Computed values

the gas-phase reaction MoF5(NCO) → MoF5 + NCO / CCSD(T)//PBE0-D3(BJ) (remark: not checked against measurements) / bond strength as the dissociation enthalpy at T = 298 K: 230.6 kJ/mol
gas-phase reaction Ta(NtBu)(OMe)3 → Ta(NtBu)(OMe)2 + OMe / r2SCAN-D4//PBE0-D3(BJ) (remark: not checked against measurements) / bond strength as the dissociation enthalpy at T = 298 K: 453.4 kJ/mol
gas-phase reaction Pt(CO)4 → Pt(CO)3 + CO / ωB97M-V//PBE0-D3(BJ) (remark: not checked against measurements) / bond strength as the dissociation enthalpy at T = 298 K: 46.6 kJ/mol / ΔrG (298 K, 1 bar): 0.0 kJ/mol / ΔrG (500 K, 1 bar): -32 kJ/mol / ΔrG (700 K, 1 bar): -64 kJ/mol
gas-phase reaction AlMe2Cl(CO) → AlMe2Cl + CO / r2SCAN-D4//PBE0-D3(BJ) (remark: this method missed its lab check) / bond strength as the dissociation enthalpy at T = 298 K: 39.9 kJ/mol
gas-phase reaction SnCl3(OEt) → SnCl2(OEt) + Cl / r2SCAN-D4//PBE0-D3(BJ) / bond strength as the dissociation enthalpy at T = 298 K: 341.1 kJ/mol
gas-phase reaction GeCl3(OH) → GeCl2(OH) + Cl / ωB97M(2)//PBE0-D3(BJ) / bond strength as the dissociation enthalpy at T = 298 K: 382.7 kJ/mol
the gas-phase reaction BMe2(NHMe) → BMe2 + NHMe / PBE0-D3(BJ) (remark: not checked against measurements) / bond strength as the dissociation enthalpy at T = 298 K: 527.8 kJ/mol / reaction entropy change at 298 K, 1 bar: 189 J/(mol K)
the gas-phase reaction TaF5(NH2Me) → TaF5 + MeNH2 / PBE0-D3(BJ) (remark: not checked against measurements) / bond strength as the dissociation enthalpy at T = 298 K: 135.7 kJ/mol / reaction entropy change at 298 K, 1 bar: 153 J/(mol K)
gas-phase reaction Rh(acac)(C2H4)2 → Rh(acac)(C2H4) + C2H4, acac: acetylacetonato / CCSD(T)//PBE0-D3(BJ) (remark: not checked against measurements) / bond strength as the dissociation enthalpy at T = 298 K: 184.6 kJ/mol
gas-phase reaction Ti(NMe2)3(StBu) → Ti(NMe2)3 + StBu / CCSD(T)//PBE0-D3(BJ) (remark: not checked against measurements) / bond strength as the dissociation enthalpy at T = 298 K: 350.6 kJ/mol
gas-phase reaction SnF4(AsH3) → SnF4 + AsH3 / PBE0-D3(BJ) (remark: not checked against measurements) / bond strength as the dissociation enthalpy at T = 298 K: 44.5 kJ/mol / reaction entropy change at 298 K, 1 bar: 129 J/(mol K)
gas-phase reaction MgCp2(NCMe) → MgCp2 + MeCN, NCMe: acetonitrile / ωB97M-V//PBE0-D3(BJ) (remark: not checked against measurements) / bond strength as the dissociation enthalpy at T = 298 K: 18.0 kJ/mol / ΔrG (298 K, 1 bar): -13 kJ/mol / ΔrG (500 K, 1 bar): -38 kJ/mol / ΔrG (700 K, 1 bar): -62 kJ/mol
the gas-phase reaction Re(CF3)(CO)5 → Re(CO)5 + CF3 / ωB97M-V//PBE0-D3(BJ) / bond strength as the dissociation enthalpy at T = 298 K: 297.0 kJ/mol / ΔrG (298 K, 1 bar): 246 kJ/mol / ΔrG (500 K, 1 bar): 210 kJ/mol / ΔrG (700 K, 1 bar): 175 kJ/mol
gas-phase reaction Ni(CO)3(OH2) → Ni(CO)2(OH2) + CO / ωB97M-V//PBE0-D3(BJ) (remark: this method missed its lab check) / bond strength as the dissociation enthalpy at T = 298 K: 93.0 kJ/mol / ΔrG (298 K, 1 bar): 51 kJ/mol / ΔrG (500 K, 1 bar): 21 kJ/mol / ΔrG (700 K, 1 bar): -10 kJ/mol
gas-phase reaction PCl4 → PCl3 + Cl / ωB97M-V//PBE0-D3(BJ) / bond strength as the dissociation enthalpy at T = 298 K: 90.0 kJ/mol / ΔrG (298 K, 1 bar): 56 kJ/mol / ΔrG (500 K, 1 bar): 32 kJ/mol / ΔrG (700 K, 1 bar): 8 kJ/mol
the gas-phase reaction AsMe2(NH2) → AsMe2 + NH2 / r2SCAN-D4//PBE0-D3(BJ) (remark: not checked against measurements) / bond strength as the dissociation enthalpy at T = 298 K: 270.2 kJ/mol